Simulation summary

With r2SCAN+rVV10, we obtain for GeNb<sub>3</sub>C<sub>3</sub>Sn (No. 25) (+0.5% biaxial strain parallel to (001)) a lattice constant a of 3.487 Å, a cell length b of 3.502 Å, a c-axis length of 11.04 Å, a D<sub>calc</sub> of 6.234 g/cm3, an average nearest-neighbor distance of 2.150 Å and a d<sub>min</sub>(C–first shell) of 2.031 Å. Calculations on AlB4N5 (R3m) (+0.5% biaxial strain in the (0001) plane) with r2SCAN yield a lowest zone-center optical phonon frequency (negative if imaginary) of 184.3 1/cm, a mean κ<sub>lat</sub> (T = 300 K) of 177.2 W/(m·K), a lattice thermal conductivity perpendicular to the c axis at 300 K of 228.4 W/(m·K) and an average lattice thermal conductivity of the isotopically pure crystal at 300 K of 213.8 W/(m·K). With PET-MAD-S 1.6+D3(BJ) (machine-learned potential), we obtain for H<sub>5</sub>NBr<sub>2</sub> (No. 44) a V/N of 16 Å³/atom. With rVV10, we obtain for 1T-TaSe<sub>2</sub> (ε_[11-20] = -0.8%, uniaxial) (remark: without LO-TO splitting) a top zone-centre optical mode of 252 1/cm.